Calculated properties

When Se on O's site in monoclinic HfO2 (P21/c) (on the O site with 3 Hf neighbours at a mean 2.08 Å, net spin 0 μB at charge +4 and 1 μB at charge +3, in a metastable form at charge +4) is calculated with DD-r2SCAN (remark: it has rearranged away from the named sites; one charge is never the lowest (negative U); such values missed their lab check), the emission width at 0 K (electron capture at charge +4) is 0.55 eV.